DFT results

r²SCAN+rVV10 with HSE06 band edges predicts that a Mg-on-Ga substitution (Mg$_\text{Ga}$) in CuAu-I ordered InGaAs$_{2}$ (at the chemical potential limit most favorable to the defect) has a formation energy with Fermi level in mid gap of 0.33 eV. r²SCAN with HSE06 band edges gives a F-on-O substitution (F$_\text{O}$) in Sr$_{2}$ZnWO$_{6}$ (strontium zinc tungstate) [P2$_{1}$/c, no. 14] (Wyckoff 4e, fractional coordinates (0.31, 0.24, 0.03), defect formation energy minimized over allowed chemical potentials) (remark: further charges may be stable; The perfect crystal gains by a distortion that a defect or a carrier set off in another calculation, so it is probably unstable at 0 K, and these numbers are for the undistorted form) a formation energy with Fermi level in mid gap of -0.19 eV. r²SCAN with HSE06 band edges predicts that the Cu vacancy (V$_\text{Cu}$) in SrCu$_{2}$O$_{4}$ (strontium copper oxide) [I4$_{1}$/a, no. 88] (equilibrated with the crystal's decomposition phases) (remark: further charges may be stable) has a formation energy with Fermi level in mid gap of 3.04 eV. r²SCAN+rVV10 with HSE06 band edges gives interstitial H in La3ZnGaSe7 [P63] (in the growth that favours it most) (remark: further charges may be stable) a formation energy with Fermi level in mid gap of 1.47 eV. r²SCAN with HSE06 band edges predicts that H in an interstitial position (H$_\text{i}$) in sodalite-type Mg$_{4}$P$_{6}$N$_{12}$S (at the chemical potential limit most favorable to the defect) has a formation energy with Fermi level in mid gap of 2.02 eV. r²SCAN with HSE06 band edges predicts that a Tm-on-Sr substitution (Tm$_\text{Sr}$) in Sr(OH)$_{2}$ (strontium dihydroxide) [Pnma, no. 62] (at the chemical potential limit most favorable to the defect) (remark: further charges may be stable) has a formation energy with Fermi level in mid gap of 0.38 eV. r²SCAN with HSE06 band edges gives a native Cu interstitial (Cu$_\text{i}$) in 2H delafossite copper aluminum dioxide (at the chemical potential limit most favorable to the defect) a formation energy with Fermi level in mid gap of 3.68 eV. r²SCAN+rVV10 with HSE06 band edges gives an Al-on-In antisite (Al$_\text{In}$) in In$_{3}$AlSb$_{4}$ (indium aluminum antimonide) [P$\bar{4}$3m, no. 215] (at the chemical potential limit most favorable to the defect) a formation energy with Fermi level in mid gap of 0.06 eV.